monoclinic VLiO3 [C2/m] was studied in r2SCAN+rVV10 (remark: without LO-TO splitting), where its highest-frequency Γ mode without LO–TO splitting equals 945 cm^-1.